Computed values

HSE06 gives I_Cl in Cs4HClBr2 (P2/m) (1-in-4 replacement) an energy of substitution of 0.89 eV.
HSE06 predicts that W_Nb (site 1 of 4) in Nb7Ta2 (C2/m) (1-in-28 replacement) has an energy of substitution of -0.07 eV.
HSE06 gives Cd_Pd (site 2 of 3) in Ba2Pd4SbBi3 (C222) (1-in-12 replacement) an energy of substitution of 0.60 eV.
r2SCAN+rVV10 gives V substituting for Ti (site 3 of 3) in Cr2Ti3CN4 (R3m) (1 in 12) (remark: doubtful: it includes the strain energy of another functional's geometry) an energy of substitution of 1.29 eV.
PET-OMAD-S (machine-learned potential) gives Cd_Ag in Ag2YSr2 (P4/mbm) (1-in-12 replacement) an energy of substitution of -0.01 eV.
optPBE-vdW gives Mg_Ti (next to 1 Ti, 12 V and 3 Zr) in ordered Zr0.25Ti0.75V2 (P3m1) (1-in-9 replacement) (remark: doubtful: it includes the strain energy of another functional's geometry) an energy of substitution of 0.68 eV.
r²SCAN predicts that Si substituting for C (site 4 of 4) in Ta7NbC8 (P2/m) (1 in 16) has an energy of substitution of 3.91 eV.
MACE-MPA-0 (machine-learned potential) predicts that Al_Ti in a sheet of Ti2HfTe6 (1-in-8 replacement) has an energy of substitution of 1.59 eV.
r²SCAN predicts that Cd substituting for Pd in Fe12PtPd3 (Im-3m) (1 in 6) (remark: doubtful: it includes the strain energy of another functional's geometry) has an energy of substitution of 1.31 eV.
rev-vdW-DF2 predicts that Zr_Ir in CsCl-type AlIr (1-in-16 replacement) (remark: doubtful: it includes the strain energy of another functional's geometry) has an energy of substitution of 2.79 eV.
PBEsol gives Ag substituting for Mg in MgTa3B8 (P6/mmm) (1 in 4) (remark: doubtful) an energy of substitution of 2.44 eV.
PBEsol predicts that Mg substituting for Ti in TiNi2Cu (Pmmn) (1 in 8) has an energy of substitution of 1.34 eV.
r2SCAN+SOC gives Nb_Ta (next to 3 Ge, 5 Si, 2 Ta and 2 Ti) in Ti6Ta2Si5Ge3 (Pm) (1-in-4 replacement) (remark: doubtful: it includes the strain energy of another functional's geometry) an energy of substitution of -0.25 eV.
r2SCAN+D3(BJ)+SOC predicts that Sb_Te (3-fold site) in AgYBaTe3 (Cmcm) (1-in-18 replacement) (remark: doubtful: it includes the strain energy of another functional's geometry) has an energy of substitution of 1.86 eV.
PBEsol gives N_C (site 2 of 2) in W4C3 (I4/mmm) (1-in-15 replacement) an energy of substitution of -0.35 eV.
PET-OMat-S (machine-learned potential) predicts that Ta substituting for Zr (next to 6 Cu and 6 P) in Zr3Fe2Cu2P4 (P-3m1) (1 in 9) has an energy of substitution of 2.15 eV.
PBEsol predicts that Pt_Ir (14-fold site) in ZnIr5Mg2B2 (P4/mbm) (1-in-20 replacement) (remark: doubtful) has an energy of substitution of -0.53 eV.
r²SCAN predicts that P_Se (site 2 of 3) in CdMg2Se3 (Cc) (1-in-18 replacement) has an energy of substitution of 2.98 eV.
LDA predicts that Bi_S (next to 3 Pt) in PtSn2S2Se4 (P3m1) (1-in-8 replacement) (remark: doubtful: it includes the strain energy of another functional's geometry) has an energy of substitution of 0.42 eV.
PET-MAD-S 1.6 (machine-learned potential) predicts that Zn substituting for Si in HfNi2Si2 (I4/mmm) (1 in 10) has an energy of substitution of 1.37 eV.
PET-OMat-S (machine-learned potential) gives Bi substituting for Sb (site 1 of 2) in Zn2Sn2AsSb3 (C2) (1 in 12) an energy of substitution of 0.28 eV.
PBEsol predicts that Y_U in Ir2U (Fd-3m) (1-in-8 replacement) has an energy of substitution of -0.74 eV.
SevenNet-0 (machine-learned potential) predicts that Mg_In in InCu4 (C2/c) (1-in-6 replacement) has an energy of substitution of -0.23 eV.
SevenNet-l3i5+D3(BJ) (machine-learned potential) predicts that Se_P (site 2 of 3) in Ga4NP3 (R3m) (1-in-12 replacement) has an energy of substitution of -0.18 eV.